Calculated properties

r2SCAN run on Zn2Rb2O3 (space group Pbam) finished: V/N = 18.9 Å³/atom
perturbation theory (r2SCAN) run on NbCsCl6 (space group R-3), temperature: 300, bands: hse06, carriers: holes, doping: 19 finished: high-frequency dielectric constant used as input to AMSET = 3.5
r2SCAN run on Li4Mn2CuAs3 (space group P63/mmc) finished: electron band mass = 2.90 m_0
HSE06 run on cubic perovskite BaSiO3 (space group Pm-3m) finished: clamped-ion dielectric permittivity ε(∞) = 4.11, lowest zone-centre optical mode frequency = -70 cm^-1, top of the phonon spectrum at Γ with the LO–TO correction applied = 679 cm^-1